{"formula": "Ca2SrS3", "sg": "Immm", "xc": "r2SCAN", "electronic contribution to the dielectric constant": 4.48, "ionic permittivity": 6.75, "real part of the refractive index": 2.12, "birefringence δ": 0.002, "normal-incidence reflectivity from ε_∞": 0.128, "optical polarizability [Å³ per formula unit]": 18.9}
{"formula": "AuCuY2O4", "sg": "P-6m2", "xc": "HSE06", "electronic contribution to the dielectric constant": 4.41, "real part of the refractive index": 2.10, "birefringence δ": 0.129, "normal-incidence reflectivity from ε_∞": 0.126, "optical polarizability [Å³ per formula unit]": 16.2}
{"formula": "Ba2Fe2As4O11", "sg": "I4/mcm", "xc": "HSE06", "electronic contribution to the dielectric constant": 3.65, "real part of the refractive index": 1.91, "birefringence δ": 0.070, "normal-incidence reflectivity from ε_∞": 0.098, "optical polarizability [Å³ per formula unit]": 34.3}
{"formula": "Mg4CdS5", "sg": "P3m1", "xc": "r2SCAN", "electronic contribution to the dielectric constant": 4.05, "ionic permittivity": 2.74, "real part of the refractive index": 2.01, "birefringence δ": 0.011, "normal-incidence reflectivity from ε_∞": 0.113, "optical polarizability [Å³ per formula unit]": 27.9}